Computed values

one-shot HSE06 on r2SCAN+rVV10 orbitals and geometries run on unsupported (001) thin film of I41/amd anatase TiO2 with a thickness of 6 metal-atom layers, 2×2 cell, with 1 NH3 taken up on each face per 57 Å² cell (remark: not checked against measurements; sensitive to the arrangement of H; one-shot gaps come out too wide in this compound; the k-mesh can miss a band edge) finished: electron affinity (mean of both faces) = 4.66 eV, computed band gap (counting any surface states) = 3.58 eV
HSE06 on r2SCAN+rVV10 geometries run on (Al, Ta) co-doped monoclinic Hf0.5Zr0.5O2 (P21/c) with 6.25% Al and 6.25% Ta on the cation sites, stress-free, one quasi-random Hf14Zr14Al2Ta2O64 cell (remark: not checked against measurements) finished: energy relative to the polar Pca21 phase = -66.3 meV per formula unit